DFT results

HSE06-D3(BJ)//r2SCAN+rVV10 gives HfI4 adsorbed on a full inhibitor layer of trimethoxy(propyl)silane (bound by Si(nPr)(OMe)3 + H* → SiC5H13O2* + CH4O; 2.8 per nm²) on amorphous SiO₂ surface with an OH density of 4.1 nm⁻² (1.45 nm² of surface per supercell) (remark: not checked against measurements; one patch of a glass that a learned potential made; the slab has a lower form) a molecular adsorption energy (negative if bound) of -0.68 eV.
r2SCAN+rVV10 gives octylphosphonic acid adsorbed on bare tungsten(110) (1.48 nm² of surface per supercell) (remark: crowded by its periodic images) a molecular adsorption energy (negative if bound) of -2.48 eV.
optB88-vdW//r2SCAN+rVV10 gives MoCl5 adsorbed on a full inhibitor layer of butanethiol (bound by BuSH → C4H9S* + ½ H2; 5.7 per nm²) on bare ruthenium(0001) (1.57 nm² of surface per supercell) (remark: not checked against measurements; the adsorbed precursor is ionized, so this holds only at about one per cell) a molecular adsorption energy (negative if bound) of -1.54 eV.
r2SCAN+rVV10 gives bis(ethylcyclopentadienyl)ruthenium adsorbed on amorphous Si3N4 with 4.3 NH2 and 4.3 NH per nm² (1.16 nm² cell) (remark: not checked against measurements; crowded by its periodic images; one patch of a glass that a learned potential made; the slab has a lower form) a molecular adsorption energy (negative if bound) of -0.91 eV.
optB88-vdW//r2SCAN+rVV10 gives H2 adsorbed on a full inhibitor layer of bis(dimethylamino)dimethylsilane (bound by SiMe2(NMe2)2 + H* → SiC4H12N* + C2H7N; 1.8 per nm²) on amorphous Al₂O₃ surface with an OH density of 7.2 nm⁻² (1.11 nm² of surface per supercell) (remark: r2SCAN+rVV10 missed its lab check on layers' densities and losses; one patch of a glass that a learned potential made; the slab has a lower form) a molecular adsorption energy (negative if bound) of -0.11 eV.